With r2SCAN, we obtain for YMoON2 (P1) a PDOS(EF) of yttrium 4d orbitals per eV per atom of Y of 0.087, a PDOS(EF) of molybdenum 4d orbitals per eV per atom of Mo of 0.82, a PDOS(EF) of oxygen 2p orbitals per eV per atom of O of 0.067 and a PDOS(EF) of nitrogen 2p orbitals per eV per atom of N of 0.12.
Calculations on ZrFe2Al5 (Cmme) with r2SCAN yield a PDOS(EF) of zirconium 4d orbitals per eV per atom of Zr of 0.73, a PDOS(EF) of iron 3d orbitals per eV per atom of Fe of 1.07 and a PDOS(EF) of aluminum 3p orbitals per eV per atom of Al of 0.14.
Calculations on V3RuRh2 (Cmmm) with r2SCAN yield a PDOS(EF) of vanadium 3d orbitals per eV per atom of V of 1.09, a PDOS(EF) of ruthenium 4d orbitals per eV per atom of Ru of 0.46 and a PDOS(EF) of rhodium 4d orbitals per eV per atom of Rh of 0.44.
Calculations on Y5ZrRh6 (Immm) with r2SCAN yield a PDOS(EF) of yttrium 4d orbitals per eV per atom of Y of 0.34, a PDOS(EF) of zirconium 4d orbitals per eV per atom of Zr of 0.51 and a PDOS(EF) of rhodium 4d orbitals per eV per atom of Rh of 0.52.